First-principles data

With PBEsol+D3, we obtain for a Na<sub>Cd</sub> center in wurtz-stannite Cu<sub>2</sub>CdSiS<sub>4</sub> (1 in 4) (remark: doubtful: it includes the strain energy of another functional's geometry) a substitution energy of -0.53 eV. With SevenNet-0 (machine-learned potential), we obtain for a Re<sub>Al</sub> center (4-fold site) in rhombohedral aluminum carbide [R-3m] (1 in 28) a substitution energy of 0.36 eV. With r2SCAN, we obtain for a Pb<sub>In</sub> center in H<sub>2</sub>InAsO<sub>5</sub> [P-1] (1 in 4) a substitution energy of 2.88 eV. Calculations on Mn substituting for Co in WMoIr3Co3 [P-6m2] (1 in 9) with PET-OMat-S (machine-learned potential) yield a substitution energy of -0.03 eV.